Computed values

ScTlGeCl<sub>6</sub> (P312, #149) / PET-MAD-S 1.6 (machine-learned potential) / compression modulus: 18 GPa
NbTiGe (I4/mmm, #139) / HSE06 / compression modulus: 172 GPa